First-principles data

1. BaF$_{2}$(111) facet, reaction BaCl2* → Ba vacancy + BaCl2(g) at a top Ba atom (originally bonded to 7 F), 1.48 nm² slab cell: ωB97M-V//r2SCAN+rVV10 (remark: not checked against measurements) etch product desorption energy 6.20 eV
2. chlorinated monoclinic HfO2(-111), with 9.2 Cl per nm², reaction Hf(OH)3* + Cl* → Hf vacancy + HfCl(OH)3(g) at a top Hf atom (originally bonded to 4 O and 3 Cl), 1.31 nm² cell: RPBE//r2SCAN+rVV10 (remark: not checked against measurements; a state may be metastable; includes the strain of a crowded layer; may include a rearrangement of the surface) etch product desorption energy 0.36 eV
3. fluorinated monoclinic ZrO2(-111), with 18.0 F per nm², reaction ZrH4* → Zr vacancy + ZrH4(g) at a top Zr atom (originally bonded to 6 F; already out on the surface, 6.4 Å from its lattice site), in a rebuilt form of the surface, 1.33 nm² cell: ωB97M-V//r2SCAN+rVV10 (remark: not checked against measurements; includes a rearrangement of the surface; the surface has many rebuilt forms, and lower ones may exist; the surface is metastable, as it has a lower form) etch product desorption energy 4.10 eV
4. NiCl$_{2}$(10$\bar{1}$4) with a single NiCl$_{2}$ unit added, reaction Ni(TMEDA)* + 2 Cl* → NiCl2(TMEDA)(g) (TMEDA = tetramethylethylenediamine) at the added Ni atom (originally bonded to 4 Cl), 1.44 nm² slab cell: HSE06-D3(BJ)//r2SCAN+rVV10 (remark: not checked against measurements) etch product desorption energy 1.82 eV
5. clean (100) surface of MgO, reaction MgCl2(CH3CN)2* + 2 H* (on O) → Mg vacancy holding 2 H + MgCl2(CH3CN)2(g) at a top Mg atom (originally bonded to 5 O), 1.41 nm² slab cell: ωB97M-V//r2SCAN+rVV10 (remark: not checked against measurements; a state may be metastable) etch product desorption energy 2.62 eV
6. fluorinated rutile SnO$_{2}$ (110) facet with 9.3 × 10¹⁴ F atoms/cm², reaction Sn(CF3COO)* + 3 F* → Sn vacancy + SnF3(CF3COO)(g) at a top Sn atom (originally bonded to 5 O and 1 F), 1.29 nm² slab cell: r2SCAN+rVV10 (remark: not checked against measurements; sensitive to the slab's thickness) etch product desorption energy 5.78 eV
7. CuCl(110) facet, reaction Cu(NMe2)* → Cu vacancy + Cu(NMe2)(g) at a top Cu atom (originally bonded to 3 Cl), 1.60 nm² slab cell: RPBE//r2SCAN+rVV10 (remark: not checked against measurements; the whole slab distorted, so it may not be the real surface) etch product desorption energy 1.77 eV
8. SnF$_{4}$(001) facet, reaction Sn(C2H5)2* + 2 F* → Sn vacancy + SnF2(C2H5)2(g) at a top Sn atom (originally bonded to 6 F), 1.65 nm² slab cell: r2SCAN+rVV10 (remark: not checked against measurements; a state may be metastable) etch product desorption energy 3.71 eV